Q: What does PBE give for neutral Ti on the Zr site (TiZr) (site 2 of 2) in HfZr2Ti2N5 (space group Cm, no. 8) (30-site supercell, all Δμ = 0 relative to the elemental phases) (remark: doubtful: it includes the strain energy of another functional's geometry)?
A: The formation energy is 0.10 eV.

Task: estimate the PBE result for NaLi2N3O6 (space group Imm2).
Answer: highest zone-centre vibration of the computed cell 1325 cm⁻¹